First-principles data

When intermetallic Rh$_{9}$IrZn$_{2}$ (P4/mmm, no. 123) is calculated with r2SCAN, the field gradient Vzz (Zn) is 0.39 ×10²¹ V/m², the field gradient's asymmetry (Zn) is 0.00, the quadrupole coupling size (Zn) is 1.14 MHz and the highest NQR line (Zn) is 0.342 MHz.
We ran r2SCAN on intermetallic CaPdPtGa$_{2}$ (P4/nmm, no. 129) and found that its field gradient Vzz (Ca) is 1.63 ×10²¹ V/m², its field gradient's asymmetry (Ca) is 0.00, its quadrupole coupling size (Ca) is 1.61 MHz, its highest NQR line (Ca) is 0.346 MHz, its field gradient Vzz (Pd) is 5.05 ×10²¹ V/m² and its field gradient's asymmetry (Pd) is 0.00.
We ran r2SCAN on MnRu3Al4 (I4/mmm) and found that its field gradient Vzz (Mn) is -1.96 ×10²¹ V/m², its field gradient's asymmetry (Mn) is 0.25, its quadrupole coupling size (Mn) is 15.6 MHz, its highest NQR line (Mn) is 4.62 MHz, its field gradient Vzz (Al) is 0.19 ×10²¹ V/m² and its field gradient's asymmetry (Al) is 0.35.
We ran r²SCAN+U on FeTi$_{3}$V$_{2}$P$_{6}$O$_{24}$ (R3, no. 146) and found that its field gradient Vzz (Fe) is -18.3 ×10²¹ V/m² and its field gradient's asymmetry (Fe) is 0.00.
When Sr$_{8}$As$_{5}$S (I$\bar{4}$, no. 82) is calculated with r²SCAN+rVV10, the field gradient Vzz (S) is 1.95 ×10²¹ V/m², the field gradient's asymmetry (S) is 0.00, the quadrupole coupling size (S) is 3.28 MHz and the highest NQR line (S) is 1.64 MHz.
When intermetallic Zr$_{3}$CoIr$_{2}$Al$_{3}$ (P$\bar{6}$2m, no. 189) is calculated with r2SCAN, the field gradient Vzz (Zr) is 4.82 ×10²¹ V/m², the field gradient's asymmetry (Zr) is 0.28, the quadrupole coupling size (Zr) is 20.5 MHz, the highest NQR line (Zr) is 6.06 MHz, the field gradient Vzz (Co) is 5.20 ×10²¹ V/m² and the field gradient's asymmetry (Co) is 0.02.
We ran r2SCAN on intermetallic Sc$_{3}$PdAu$_{2}$In$_{3}$ (P$\bar{6}$2m, no. 189) and found that its field gradient Vzz (Sc) is -0.90 ×10²¹ V/m², its field gradient's asymmetry (Sc) is 0.75, its quadrupole coupling size (Sc) is 4.80 MHz, its highest NQR line (Sc) is 0.966 MHz, its field gradient Vzz (Pd) is 7.52 ×10²¹ V/m² and its field gradient's asymmetry (Pd) is 0.00.
We ran r²SCAN+rVV10 on GdSbSe (P4/nmm) and found that its field gradient Vzz (Gd) is -1.63 ×10²¹ V/m², its field gradient's asymmetry (Gd) is 0.04, its quadrupole coupling size (Gd) is 50.2 MHz, its highest NQR line (Gd) is 25.1 MHz, its field gradient Vzz (Sb) is -40.3 ×10²¹ V/m² and its field gradient's asymmetry (Sb) is 0.00.
When C$_{8}$H$_{18}$N$_{8}$O$_{4}$S$_{2}$ (P2$_{1}$/c, no. 14) is calculated with r²SCAN+rVV10, the field gradient Vzz (S) is 21.0 ×10²¹ V/m², the field gradient's asymmetry (S) is 0.60, the quadrupole coupling size (S) is 35.2 MHz and the highest NQR line (S) is 18.6 MHz.
We ran r2SCAN on KSr4(BO3)3 (Ama2) and found that its field gradient Vzz (K) is -1.65 ×10²¹ V/m², its field gradient's asymmetry (K) is 0.37, its quadrupole coupling size (K) is 2.40 MHz and its highest NQR line (K) is 1.23 MHz.
We ran r2SCAN on intermetallic Y$_{2}$NbRh$_{5}$Zn$_{2}$ (P4/mbm, no. 127) and found that its field gradient Vzz (Y) is -3.78 ×10²¹ V/m², its field gradient's asymmetry (Y) is 0.58, its field gradient Vzz (Nb) is -4.01 ×10²¹ V/m², its field gradient's asymmetry (Nb) is 0.00, its quadrupole coupling size (Nb) is 31.0 MHz and its highest NQR line (Nb) is 5.17 MHz.
When the cesium thallium tin selenide CsTlSnSe$_{2}$ (C2/m, no. 12) is calculated with r²SCAN+rVV10, the field gradient Vzz (Cs) is -8.47 ×10²¹ V/m², the field gradient's asymmetry (Cs) is 0.24, the quadrupole coupling size (Cs) is 0.702 MHz, the highest NQR line (Cs) is 0.150 MHz, the field gradient Vzz (Tl) is 15.5 ×10²¹ V/m² and the field gradient's asymmetry (Tl) is 0.94.
When intermetallic Mg$_{4}$RuIrSn$_{2}$ (P$\bar{6}$m2, no. 187) is calculated with r2SCAN, the field gradient Vzz (Ru) is -3.07 ×10²¹ V/m², the field gradient's asymmetry (Ru) is 0.00, the quadrupole coupling size (Ru) is 34.1 MHz and the highest NQR line (Ru) is 10.2 MHz.
We ran r²SCAN+rVV10 on RaKPS$_{4}$ (Pnma, no. 62) and found that its field gradient Vzz (K) is 1.33 ×10²¹ V/m², its field gradient's asymmetry (K) is 0.79, its quadrupole coupling size (K) is 1.93 MHz, its highest NQR line (K) is 1.06 MHz, its field gradient Vzz (Ra) is -12.1 ×10²¹ V/m² and its field gradient's asymmetry (Ra) is 0.14.
We ran r²SCAN+rVV10 on the potassium actinium tin selenide KAcSnSe$_{3}$ (P2$_{1}$/m, no. 11) and found that its field gradient Vzz (K) is 1.00 ×10²¹ V/m², its field gradient's asymmetry (K) is 0.79, its quadrupole coupling size (K) is 1.46 MHz, its highest NQR line (K) is 0.805 MHz, its field gradient Vzz (Ac) is 13.0 ×10²¹ V/m² and its field gradient's asymmetry (Ac) is 0.89.
We ran r²SCAN+U on PbLaCoSbO6 (Pc) and found that its field gradient Vzz (Co) is 9.21 ×10²¹ V/m², its field gradient's asymmetry (Co) is 0.13, its quadrupole coupling size (Co) is 93.5 MHz, its highest NQR line (Co) is 20.0 MHz, its field gradient Vzz (Sb) is -0.73 ×10²¹ V/m² and its field gradient's asymmetry (Sb) is 0.69.
We ran r²SCAN+rVV10 on LuTeAt (Pmmn, no. 59) and found that its field gradient Vzz (Lu) is 4.35 ×10²¹ V/m², its field gradient's asymmetry (Lu) is 0.43, its quadrupole coupling size (Lu) is 367 MHz, its highest NQR line (Lu) is 77.1 MHz, its field gradient Vzz (Te) is 4.78 ×10²¹ V/m² and its field gradient's asymmetry (Te) is 0.05.
We ran r²SCAN+rVV10 on the rubidium mercury indium iodide RbHgInI$_{2}$ (C2/m, no. 12) and found that its field gradient Vzz (Rb) is -2.01 ×10²¹ V/m², its field gradient's asymmetry (Rb) is 0.76, its quadrupole coupling size (Rb) is 6.49 MHz, its highest NQR line (Rb) is 3.54 MHz, its field gradient Vzz (In) is 4.29 ×10²¹ V/m² and its field gradient's asymmetry (In) is 0.95.
When intermetallic TiCu$_{2}$Zn (P4/mmm, no. 123) is calculated with r2SCAN, the field gradient Vzz (Ti) is 1.67 ×10²¹ V/m², the field gradient's asymmetry (Ti) is 0.00, the quadrupole coupling size (Ti) is 9.99 MHz, the highest NQR line (Ti) is 2.14 MHz, the field gradient Vzz (Cu) is -0.83 ×10²¹ V/m² and the field gradient's asymmetry (Cu) is 0.00.
When the gallium zirconium sulfide GaZr$_{4}$S$_{8}$ (R$\bar{3}$m, no. 166) is calculated with r²SCAN+rVV10, the field gradient Vzz (Ga) is -0.23 ×10²¹ V/m², the field gradient's asymmetry (Ga) is 0.00, the quadrupole coupling size (Ga) is 0.932 MHz and the highest NQR line (Ga) is 0.466 MHz.
When intermetallic MgRh$_{2}$Ga (P4/mmm, no. 123) is calculated with r2SCAN, the field gradient Vzz (Mg) is 0.44 ×10²¹ V/m², the field gradient's asymmetry (Mg) is 0.00, the quadrupole coupling size (Mg) is 2.13 MHz, the highest NQR line (Mg) is 0.639 MHz, the field gradient Vzz (Rh) is -0.64 ×10²¹ V/m² and the field gradient's asymmetry (Rh) is 0.00.
When the zirconium silicide ZrSi$_{2}$ (Pnma, no. 62) is calculated with r2SCAN, the field gradient Vzz (Zr) is 4.72 ×10²¹ V/m², the field gradient's asymmetry (Zr) is 0.29, the quadrupole coupling size (Zr) is 20.1 MHz and the highest NQR line (Zr) is 5.93 MHz.
When NaIr(SO4)2 (C2/m) is calculated with r2SCAN, the field gradient Vzz (Na) is -1.04 ×10²¹ V/m², the field gradient's asymmetry (Na) is 0.58, the quadrupole coupling size (Na) is 2.61 MHz, the highest NQR line (Na) is 1.38 MHz, the field gradient Vzz (S) is -3.28 ×10²¹ V/m² and the field gradient's asymmetry (S) is 0.21.
When CsBaCr3F12 (C2/c) is calculated with r²SCAN+U, the field gradient Vzz (Cs) is 3.40 ×10²¹ V/m², the field gradient's asymmetry (Cs) is 0.58, the quadrupole coupling size (Cs) is 0.282 MHz, the highest NQR line (Cs) is 0.058 MHz, the field gradient Vzz (Ba) is -10.7 ×10²¹ V/m² and the field gradient's asymmetry (Ba) is 0.27.
When the calcium platinum indium germanide Ca$_{2}$Pt$_{2}$In$_{3}$Ge (Cm, no. 8) is calculated with r2SCAN, the field gradient Vzz (Ge) is 7.91 ×10²¹ V/m², the field gradient's asymmetry (Ge) is 0.54, the quadrupole coupling size (Ge) is 37.5 MHz and the highest NQR line (Ge) is 6.10 MHz.
When the palladium sulfide Pd$_{3}$S (I$\bar{4}$, no. 82) is calculated with r2SCAN, the field gradient Vzz (S) is -1.70 ×10²¹ V/m², the field gradient's asymmetry (S) is 0.86, the quadrupole coupling size (S) is 2.85 MHz and the highest NQR line (S) is 1.59 MHz.
When the aluminum vanadium tungsten oxide AlVWO$_{6}$ (P$\bar{3}$1c, no. 163) is calculated with r²SCAN+U, the field gradient Vzz (Al) is 0.061 ×10²¹ V/m², the field gradient's asymmetry (Al) is 0.00, the quadrupole coupling size (Al) is 0.216 MHz, the highest NQR line (Al) is 0.065 MHz, the field gradient Vzz (V) is 7.76 ×10²¹ V/m² and the field gradient's asymmetry (V) is 0.00.
We ran r2SCAN on the magnesium ruthenium germanide Mg$_{2}$Ru$_{2}$Ge (P4/mbm, no. 127) and found that its field gradient Vzz (Mg) is 2.30 ×10²¹ V/m², its field gradient's asymmetry (Mg) is 0.57, its quadrupole coupling size (Mg) is 11.1 MHz, its highest NQR line (Mg) is 3.14 MHz, its field gradient Vzz (Ru) is 2.88 ×10²¹ V/m² and its field gradient's asymmetry (Ru) is 0.96.
When the thallium silver tin chloride TlAg$_{2}$SnCl$_{8}$ (P$\bar{1}$, no. 2) is calculated with r²SCAN+rVV10, the field gradient Vzz (Tl) is -22.3 ×10²¹ V/m², the field gradient's asymmetry (Tl) is 0.70, the field gradient Vzz (Ag) is -5.19 ×10²¹ V/m², the field gradient's asymmetry (Ag) is 0.23, the field gradient Vzz (Sn) is 1.03 ×10²¹ V/m² and the field gradient's asymmetry (Sn) is 0.95.
When double perovskite ReSr$_{2}$LiO$_{6}$ (I4/m, no. 87) is calculated with r2SCAN, the field gradient Vzz (Li) is 0.016 ×10²¹ V/m², the field gradient's asymmetry (Li) is 0.00, the quadrupole coupling size (Li) is 0.016 MHz, the highest NQR line (Li) is 0.008 MHz, the field gradient Vzz (Sr) is -4.14 ×10²¹ V/m² and the field gradient's asymmetry (Sr) is 0.00.
When the thallium mercury protactinium chloride TlHg$_{2}$PaCl$_{6}$ (Fm$\bar{3}$m, no. 225) is calculated with r²SCAN+rVV10, the field gradient Vzz (Tl) is 0.00 ×10²¹ V/m², the field gradient Vzz (Hg) is 0.00 ×10²¹ V/m², the field gradient Vzz (Pa) is 0.00 ×10²¹ V/m², the field gradient Vzz (Cl) is 5.79 ×10²¹ V/m², the field gradient's asymmetry (Cl) is 0.00 and the quadrupole coupling size (Cl) is 11.4 MHz.
When Zr$_{4}$CON$_{2}$ (P2/m, no. 10) is calculated with r2SCAN, the field gradient Vzz (C) is 0.34 ×10²¹ V/m², the field gradient's asymmetry (C) is 0.54, the field gradient Vzz (O) is -0.68 ×10²¹ V/m², the field gradient's asymmetry (O) is 0.06, the quadrupole coupling size (O) is 0.421 MHz and the highest NQR line (O) is 0.126 MHz.